Calculated properties

compound	symmetry	method	remark	CBM effective mass [m0]
LiInTe2	P3m1	PBEsol+D3(BJ)	-	0.35
Sr2Ca2As2S	I4/mmm	DFT-PBEsol	doubtful	0.12